{"compound": "zinc-blende GaAs", "space_group": "F-43m", "lab value": "shear modulus = 46.6 GPa, Young's modulus = 120 GPa (zincblende), C11 = 118 GPa (zincblende), C12 = 56.6 GPa (298 K), C44 = 59.6 GPa (zincblende), Poisson's ratio = 0.24", "method": "PET-OMAD-S (machine-learned potential)", "G_VRH [GPa]": 37.47, "VRH-averaged elastic modulus E [GPa]": 93.96, "elastic tensor component C11 [GPa]": 96.98, "elastic tensor component C12 [GPa]": 46.94, "elastic tensor component C44 [GPa]": 49.12, "Poisson's ratio νH in the Hill approximation": 0.254}
{"compound": "Al1 Ga2 N5 Y2", "space_group": "I-4m2", "method": "PET-OMAD-S (machine-learned potential)", "cell volume per atom [Å^3/atom]": 13.5}
{"compound": "PtSe2 (platinum(IV) selenide)", "system": "isolated sheet, isotropic in-plane strain of +1%", "method": "SevenNet-0 (machine-learned potential)", "strain energy [meV per atom]": 0.797, "mean in-plane 2D stress (positive = tensile) [N/m]": 0.314}
{"compound": "GaAlNAs", "space_group": "Pmc21", "method": "TPSS", "density of electronic states g(E) within roughly 0.4 eV on either side of the Fermi level [states/eV per atom]": 0.065}